First-principles data

When CsBaSr2Mg7Al9N16 (P1) is calculated with r²SCAN, the bulk modulus B is 138 GPa.
When scheelite-type KRuO$_{4}$ is calculated with r²SCAN, the bulk modulus B is 26 GPa.
When B2 TiRe is calculated with r²SCAN, the bulk modulus B is 241 GPa.
We ran r2SCAN+rVV10 on NaPaF$_{6}$ (P4$_{2}$/m, #84) and found that its bulk modulus B is 44 GPa.
We ran r²SCAN on SmTiO$_{2}$N (Pmn2$_{1}$, #31) and found that its bulk modulus B is 196 GPa.
When TcGe2 (C2/m) is calculated with r²SCAN, the bulk modulus B is 153 GPa.
When Na$_{8}$Bi$_{3}$Nb$_{4}$SbO$_{24}$ (R3, #146) is calculated with r²SCAN, the bulk modulus B is 76 GPa.
We ran r²SCAN on Cu$_{2}$MnGeSe$_{4}$ (Pmn2$_{1}$, #31) and found that its bulk modulus B is 64 GPa.
We ran r²SCAN on BeSnAsP (Cc) and found that its bulk modulus B is 73 GPa.
In experiments on LiF (rocksalt, Fm-3m), the bulk modulus is 69.8 GPa (low-temperature limit). We ran r²SCAN on LiF (P6$_{3}$/mmc, #194) and found that its bulk modulus B is 77 GPa.
When AgCd2InS4 (Cmmm) is calculated with r2SCAN+rVV10, the bulk modulus B is 83 GPa.
When Nb$_{5}$Ge$_{3}$B (Pnma, #62) is calculated with r²SCAN, the bulk modulus B is 170 GPa.
When Mn$_{3}$PdO$_{8}$·4H$_{2}$O (P$\bar{1}$, #2) is calculated with r2SCAN+rVV10, the bulk modulus B is 38 GPa.
When Bi4UNb10TcO36 (P-1) is calculated with r²SCAN, the bulk modulus B is 83 GPa.
When Ti$_{3}$Ta$_{2}$Re$_{4}$Pd (P4/mmm, #123) is calculated with r²SCAN, the bulk modulus B is 241 GPa.
When LiBC (P$\bar{6}$m2, #187) is calculated with r2SCAN+rVV10, the bulk modulus B is 160 GPa.
We ran r2SCAN+rVV10 on CsRb$_{3}$MgBr$_{6}$ (R$\bar{3}$c, #167) and found that its bulk modulus B is 16 GPa.
When Fe$_{3}$GaB (R$\bar{3}$m, #166) is calculated with r²SCAN, the bulk modulus B is 136 GPa.
We ran r²SCAN on AgCuAl$_{2}$S$_{4}$ (I$\bar{4}$, #82) and found that its bulk modulus B is 79 GPa.
When Li9Cu7Te8 (F-43m) is calculated with r2SCAN+rVV10, the bulk modulus B is 55 GPa.
When Mn4Rh3Te4 (R3m) is calculated with r²SCAN, the bulk modulus B is 93 GPa.
We ran r2SCAN+rVV10 on Cs$_{2}$RbBi$_{2}$Ta$_{3}$O$_{12}$ (C2/m, #12) and found that its bulk modulus B is 52 GPa.
We ran r2SCAN+rVV10 on KBaPdTaO$_{6}$ (R3m, #160) and found that its bulk modulus B is 144 GPa.
We ran r²SCAN on Nb$_{3}$S$_{4}$ (P6$_{3}$/m, #176) and found that its bulk modulus B is 94 GPa.